DFT results

B2 RuGa (on the lattice of RuAl) was studied in RPBE, where its calculated band gap equals 0.00 eV.
Within DFT-LDA, SnMoS₂Se₂ (#156) (+1.5% biaxial strain in the (0001) plane) is found to have a density of states within about 0.4 eV of the Fermi level of 0.227 states/eV per atom.